{"compound": "clean AlAs(110) slab", "system": "reaction GeH4(g) → GeH3* + H* (dissociative adsorption; GeH3 goes to the Al atom and H to the As atom) at two bonded surface atoms (bare Al and bare As), A_cell = 1.36 nm²", "method": "r2SCAN+rVV10", "remark": "charges from the smooth valence density", "q_Bader(reacting As) at the TS [e]": -1.37, "q_Bader(reacting Al) at the TS [e]": 1.93, "q_Bader(reacting Ge) at the TS [e]": 0.66, "q_Bader(reacting H) at the TS [e]": -0.35}